DFT results

SrAuBi [P6<sub>3</sub>/mmc] (biaxial ε<sub>∥</sub> = +1%, (10-10) plane) was studied in PBE, where its ΔE vs. the undeformed cell equals 1.140 meV per atom and its half-trace of the in-plane stress tensor (compression negative) equals 0.647 GPa.

ordered HgS<sub>0.5</sub>Se<sub>0.5</sub> [P6<sub>3</sub>mc] was studied in SevenNet-l3i5 (machine-learned potential), where its incompressibility equals 46 GPa.

Within optB88-vdW, TiSeTe [P-6m2] (fixed MoSeTe cell) is found to have a computed bandgap energy of 0.00 eV.

Within PBEsol, In<sub>2</sub>SbBi [P2<sub>1</sub>/m] (biaxial ε<sub>∥</sub> = +1.6%, (001) plane) is found to have a cell length a of 4.943 Å, a b-axis length of 4.908 Å, a lattice parameter c of 9.520 Å, a density of 8.057 g/cm³, a ⟨d<sub>NN</sub>⟩ of 3.035 Å and a minimum first-shell distance around Bi of 3.090 Å.

delafossite YCuO<sub>2</sub> [R-3m] ([0001] axis strained uniaxially by +1%) was studied in PBEsol, where its average strain perpendicular to the loading direction equals -0.362 %.

ordered SnS<sub>0.75</sub>SeTe<sub>0.25</sub> [P3m1] was studied in r²SCAN+D3(BJ), where its formation energy equals -0.16 eV/atom.

Fe2Ni [P-3m1] (-1.2% biaxial strain in the (0001) plane) was studied in PBE, where its cell length a equals 3.980 Å, its lattice parameter c equals 2.476 Å, its density equals 8.331 g/cm³, its ⟨d<sub>NN</sub>⟩ equals 2.431 Å, its minimum first-shell distance around Ni equals 2.452 Å and its longest Ni bond length in the first coordination shell equals 2.476 Å.

Within PBE+D3(BJ), ordered Ba<sub>0.5</sub>Sr<sub>0.5</sub>F<sub>2</sub> [P4/mmm] (biaxial ε<sub>∥</sub> = +1%, (100) plane) is found to have a ΔE vs. the undeformed cell of 0.985 meV per atom and a half-trace of the in-plane stress tensor (compression negative) of 0.930 GPa.

La<sub>2</sub>FeAlO<sub>6</sub> [P4/mmm] (at 12 gigapascals) was studied in LDA, where its DOS near E<sub>F</sub> (about ±0.2 eV) equals 0.244 states/eV per atom and its spin polarization near the Fermi level equals -56.74 %.

B<sub>4</sub>P<sub>3</sub>N [P-43m] was studied in LDA, where its formation energy equals -0.42 eV/atom.

Ta2MoC3 [P-3m1] was studied in r2SCAN, where its cell length a equals 3.137 Å, its lattice parameter c equals 7.677 Å, its density equals 12.54 g/cm³ and its ⟨d<sub>NN</sub>⟩ equals 2.213 Å.

Within GW (G0W0 from PBE), GeSiO4 [Cmmm] (at 6 GPa) is found to have a computed min. direct gap of 5.450 eV.

TiVO4 [I-4m2] (+1% uniaxial strain along [001]) was studied in PBE, where its magnetic moment equals 0.17 μ_B/atom.

Sn3ZnO4 [Pmm2] (+3% biaxial strain in the (001) plane, other dimensions held) was studied in PBE+D3, where its computed min. direct gap equals 1.961 eV.

Within MACE-MPA-0 (machine-learned potential), Si<sub>2</sub>GeN<sub>4</sub> [P2<sub>1</sub>/m] is found to have a volume of 11.2 Å³ per atom.

Within GFN1-xTB (tight binding), HfSi3C4 [R3m] is found to have a lowest ω<sub>opt</sub>(Γ) (< 0 if imaginary) of 67.89 cm⁻¹.